DFT results

When triclinic Cu2CdGeSe2S2 in P1 is calculated with r2SCAN, the E_form is -0.5 eV atom⁻¹.
We ran optB88-vdW on SrGaB2O6 in R-3 and found that its density of electronic states g(E) within roughly 0.2 eV on either side of the Fermi level is 0.722 states/eV per atom.
When Ni2In2Sb in P-3m1 is calculated with r2SCAN, the lowest zone-center optical phonon frequency (negative if imaginary) is 81.81 cm^-1.
We ran PBEsol on tetragonal Ba2Sr2InGa3Al4 in I4mm and found that its lowest zone-center optical phonon frequency (negative if imaginary) is 64.23 cm^-1.